Calculated properties

[SevenNet-l3i5 (machine-learned potential)] monoclinic La4NiPt3Sn2 (No. 8), (010) plane strained biaxially by +2% (remark: doubtful: it relaxed to a cell whose proportions differ from the given one's by over 8%): volume = 25.1 Å³ per atom
[PET-OMat-S (machine-learned potential)] FeCo2B (Pnma), +2.4% biaxial strain in the (010) plane: volume = 9.8 Å³ per atom
[HSE] rhombohedral Na3VTe4 (No. 160), P = 1.5 GPa: volume = 28.8 Å³ per atom
[SevenNet-0 (machine-learned potential)] orthorhombic Co9Cu5 (No. 38), (001) plane strained biaxially by +1.2%: volume = 11.3 Å³ per atom
[GGA-PBEsol] Ti4GaC3 MAX phase, (0001) plane strained biaxially by +2%: volume = 12.0 Å³ per atom
[GGA-PBEsol] tetragonal ordered GaTe0.5S0.5 (No. 123): volume = 21.2 Å³ per atom
[r²SCAN] cubic Zn3CuO4 (No. 215): volume = 11.7 Å³ per atom
[GGA-PBEsol] tetragonal Sc5MnPd4 (No. 123), (110)-layered antiferromagnetic order: volume = 17.0 Å³ per atom
[GGA-PBEsol] rhombohedral AgTlO2 (No. 166), (11-20) plane strained biaxially by +3.6%: volume = 16.7 Å³ per atom
[GGA-PBEsol] tetragonal Fe2IrAl3 (No. 123): volume = 12.1 Å³ per atom
[MACE-MPA-0 (machine-learned potential)] tetragonal Fe7Co5PtNi (No. 99), P = 10 GPa: volume = 11.5 Å³ per atom
[r²SCAN] tetragonal CaAgTeF (No. 129): volume = 20.9 Å³ per atom